tetragonal MgAs2 [I4122, tetragonal]; r²SCAN; mass of arsenic liberated in step 1 relative to initial sample mass: 57.4 %
MgGeAs2 [I-42d]; r²SCAN; mass of arsenic liberated in step 1 relative to initial sample mass: 10.1 %